Q: What does RPBE//rev-vdW-DF2 give for SiFI adsorbed on the Co/Si termination of CoSi(100) (remark: the same calculation in rev-vdW-DF2 missed its lab check)?
A: The formation energy (against HF(g), SiH4(g), HI(g) and H2(g)) is -2.39 eV.

Task: estimate the r2SCAN+rVV10//rev-vdW-DF2 result for the Ru(C₂H₅)Cl(CO)₃/Ru(0001) adsorption system (remark: the same calculation in rev-vdW-DF2 missed its lab check; a ligand is bound by another atom than usual).
Answer: formation energy (against Ru(s), CH4(g), H2O(g), HCl(g) and H2(g)) 3.86 eV

Task: estimate the HSE06 hybrid DFT result for N-doped amorphous In-Zn-O (one N_O, In:Zn = 2:1) (n-type limit (EF at the CBM), ½N₂ and ½O₂ reservoirs, O site with pre-defect bonds In–O 2.11, 2.14, 2.16 Å and Zn–O 2.39 Å) (remark: a learned potential made the glass; not checked against measurements, and a related check on crystals missed; a single hole may be bound too weakly; one site in one model).
Answer: formation energy (charge 0) 4.85 eV

Q: What does optB88-vdW//rev-vdW-DF2 give for SiBrI adsorbed on Si/Ti-terminated C54-TiSi2(131) (axes a < b < c) (remark: the same calculation in rev-vdW-DF2 missed its lab check; a bond is so stretched that an adsorbate may be little more than its pieces; some starts fell apart, so it may be short-lived)?
A: The formation energy (against HBr(g), SiH4(g), HI(g) and H2(g)) is -3.93 eV.

Task: estimate the HISS result for an interstitially incorporated O₂ molecule in amorphous-phase InGaZnO₄ (site beside a cavity, triplet O₂ when q = 0, no metal–O bond at either end, n-type limit with EF at the CBM, vs. O₂ gas) (remark: a learned potential made the glass; not checked against measurements, and a related check on crystals missed; without dispersion; one site in one model; includes a lasting rearrangement of the glass).
Answer: formation energy (charge 0) 1.03 eV

Task: estimate the HSE06 hybrid DFT result for the O-site N dopant in amorphous InGaZnO (In/Ga/Zn = 5/1/6) (original O coordination: 2 Zn at 2.02 and 2.24 Å, 2 In at 2.14 and 2.36 Å, electron chemical potential at the CBM, referred to half a molecule each of N₂ and O₂) (remark: a learned potential made the glass; not checked against measurements, and a related check on crystals missed; one site in one model).
Answer: formation energy (charge +1) 4.65 eV and formation energy (charge -1) 4.16 eV

Task: estimate the r2SCAN+rVV10//rev-vdW-DF2 result for SiOC(CH₃)(CHC(CH₃)(O)) adsorbed on the Pt (111) facet (remark: the same calculation in rev-vdW-DF2 missed its lab check; some starts fell apart, so it may be short-lived).
Answer: formation energy (against CH4(g), H2O(g), SiH4(g) and H2(g)) 2.43 eV

Task: estimate the rev-vdW-DF2 result for Al(CH₃)₃I adsorbed on the Al/Sc termination of Al₃Sc(111) (remark: this method missed its lab check; an adsorbate has partly split).
Answer: formation energy (against Al(s), CH4(g), HI(g) and H2(g)) -0.62 eV